DFT results

Q: What does PET-OMat-S (machine-learned potential) give for tetragonal Rh2Sr2GeSi [P4mm, #99] (-2% biaxial strain in the (001) plane)?
A: The energy relative to the unstrained cell is 7.533 meV/atom and the mean in-plane stress, positive in tension is -2.368 GPa.